| compound | symmetry | system | functional | result | experiment |
|---|---|---|---|---|---|
| zinc-blende AlAs | - | Cu incorporated on the Al sublattice (Cu_Al), 1/16 substitution | r2SCAN meta-GGA | lattice parameter a 5.666 Å; avg. dopant–NN distance (4 neighbors) 2.391 Å; relative variation of the volume per atom -0.631 % | - |
| chalcopyrite CuAlTe2 | - | Zn incorporated on the Cu sublattice (Zn_Cu), 1/8 substitution | r2SCAN meta-GGA | lattice parameter a 6.090 Å; lattice constant c 11.98 Å; avg. dopant–NN distance (4 neighbors) 2.657 Å; relative variation of the volume per atom 1.374 % | - |
| Ge7Si3 | I-4m2 | - | r2SCAN meta-GGA | lattice parameter a 3.961 Å; lattice constant c 27.92 Å | - |
| InGaO3 II | - | Pd incorporated on the In sublattice (Pd_In), 1/8 substitution | r2SCAN meta-GGA | lattice parameter a 3.318 Å; lattice constant c 12.04 Å; avg. dopant–NN distance (6 neighbors) 2.140 Å; relative variation of the volume per atom -0.629 % | - |
| zircon-type LuVO4 | I41/amd | Ag substituting for Lu, 1 in 6 | r2SCAN meta-GGA | lattice parameter a 6.999 Å; lattice constant c 6.259 Å; avg. dopant–NN distance (8 neighbors) 2.407 Å; relative variation of the volume per atom 0.208 % | - |
| cubic Na3PSe4 | I-43m | Te incorporated on the Se sublattice (Te_Se), 1/16 substitution | r2SCAN meta-GGA | lattice parameter a 7.355 Å; mean separation between the doped site and its nearest neighbour (NN) 2.480 Å; relative variation of the volume per atom 1.813 % | - |
| ordered In0.5Ga0.25Al0.25P | Amm2 | - | r2SCAN meta-GGA | lattice parameter a 4.011 Å; unit-cell edge length b 8.019 Å; lattice constant c 11.41 Å | - |
| antiperovskite La3PbC | - | - | r2SCAN meta-GGA | lattice parameter a 5.241 Å | - |
| TiS2 | C2/m | - | r2SCAN+D3(BJ) | lattice parameter a 5.895 Å; unit-cell edge length b 3.403 Å; lattice constant c 11.76 Å; crystal density 3.199 g/cm^3; average distance from each atom to its closest neighbor 2.415 Å; conventional unit cell angle β 99.69 degrees | TiS2 (hexagonal, P-3m1): density = 3.22 g/cm³ |
| Ni3Ge4 | C2/m | - | r2SCAN meta-GGA | lattice parameter a 11.20 Å; unit-cell edge length b 3.739 Å; lattice constant c 4.817 Å; crystal density 7.888 g/cm^3; average distance from each atom to its closest neighbor 2.387 Å; conventional unit cell angle β 103.2 degrees | - |
| MnAu2 | Pnma | Mo incorporated on the Mn sublattice (Mo_Mn), 1/8 substitution | DFT (PBEsol) | lattice parameter a 5.715 Å; unit-cell edge length b 3.942 Å; lattice constant c 8.550 Å; avg. dopant–NN distance (12 neighbors) 2.820 Å; relative variation of the volume per atom 0.177 % | - |
| alpha-GeTe | R3m | In substituting for Ge, 1 in 27 | r2SCAN meta-GGA | lattice parameter a 4.186 Å; relative variation of the volume per atom 0.232 % | - |
| Rb2K2HClBr2 | P2/m | - | HSE06 hybrid DFT | lattice parameter a 7.977 Å; unit-cell edge length b 4.697 Å; lattice constant c 8.012 Å; crystal density 2.595 g/cm^3; average distance from each atom to its closest neighbor 3.165 Å; average distance between K and its 6 nearest neighbours 3.292 Å | - |
| chalcopyrite AgAlS2 | I-42d | I substituting for S, 1 in 16 | r2SCAN meta-GGA | lattice parameter a 5.796 Å; lattice constant c 10.45 Å; avg. dopant–NN distance (4 neighbors) 3.084 Å; relative variation of the volume per atom 3.303 % | - |
| Ru5Al6 | C2/m | - | r2SCAN meta-GGA | lattice parameter a 7.317 Å; unit-cell edge length b 12.48 Å; lattice constant c 4.179 Å | - |
| Y3ZrO | R-3m | - | r2SCAN meta-GGA | lattice parameter a 6.851 Å; lattice constant c 8.386 Å | - |
| ilmenite-type ZnSnO3 | - | Pb incorporated on the Zn sublattice (Pb_Zn), 1/8 substitution | HSE06 hybrid DFT | lattice parameter a 5.357 Å; lattice constant c 14.32 Å; avg. dopant–NN distance (6 neighbors) 2.432 Å; relative variation of the volume per atom 3.892 % | - |
| KRhTe2 | R-3m | Pb incorporated on the Rh sublattice (Pb_Rh), 1/7 substitution | r2SCAN meta-GGA | lattice parameter a 4.154 Å; lattice constant c 23.60 Å; avg. dopant–NN distance (6 neighbors) 3.094 Å; relative variation of the volume per atom 4.319 % | - |
| ordered Hf0.25Ti0.75NiSi | P-43m | - | r2SCAN meta-GGA | lattice parameter a 5.596 Å | - |
| ordered In0.2Al0.8Sb | I-4m2 | - | HSE06 hybrid DFT | lattice parameter a 4.415 Å; lattice constant c 31.20 Å; crystal density 4.541 g/cm^3; average distance from each atom to its closest neighbor 2.690 Å; separation of the closest pair of atoms 2.673 Å | - |
| CdZn5SeTe5 | P3m1 | P incorporated on the Se sublattice (P_Se), 1/4 substitution | r2SCAN meta-GGA | lattice parameter a 4.306 Å; lattice constant c 21.28 Å; avg. dopant–NN distance (4 neighbors) 2.444 Å; relative variation of the volume per atom -0.569 % | - |
| B2 PdCu | Pm-3m | Mg substituting for Pd, 25% Mg | r2SCAN meta-GGA | lattice parameter a 2.993 Å; avg. dopant–NN distance (8 neighbors) 2.592 Å; relative variation of the volume per atom 1.351 % | - |
| GdH2O2Cl | P2_1/m | La incorporated on the Gd sublattice (La_Gd), 1/4 substitution | DFT (PBEsol) | lattice parameter a 6.168 Å; unit-cell edge length b 3.763 Å; lattice constant c 6.645 Å; avg. dopant–NN distance (6 neighbors) 2.486 Å; relative variation of the volume per atom 2.352 % | - |
| Cu3PSe4 | Pmn2_1 | Ti incorporated on the Cu sublattice (Ti_Cu) (site 1 of 2), 1/12 substitution | r2SCAN meta-GGA | lattice parameter a 7.726 Å; unit-cell edge length b 6.643 Å; lattice constant c 6.546 Å; avg. dopant–NN distance (4 neighbors) 2.423 Å; relative variation of the volume per atom 2.950 % | - |